Simulation summary

r2SCAN+rVV10 gives the band of the bend of OH bonded to Si (the lower in wavenumber of 2 such; one mode per cell) at the reacting site after the step O-SiH3* + H2O → O-SiH2(OH)* + H2 (earlier: SiH3(NiPr2) binds at O-H and loses NiPr2 as HNiPr2) on Q³ α-cristobalite SiO₂(101) surface (4.9 SiOH nm⁻²) (1.6 nm² cell) (remark: not checked against measurements; the product may have lower forms) an infrared intensity (per cell, field normal to the surface) of 25 km/mol.
GGA-PBEsol gives the band of the wag of CH2 bonded to two C (one mode per cell) at the reacting site after the step Si-H* + Si(nPr)Cl3 → Si-Si(nPr)Cl2* + HCl on Si(100)-(2×1), with one H on each dimer atom (1.2 nm² cell) (remark: not checked against measurements; the product may have lower forms) an infrared intensity (per cell, field normal to the surface) of 0.3 km/mol.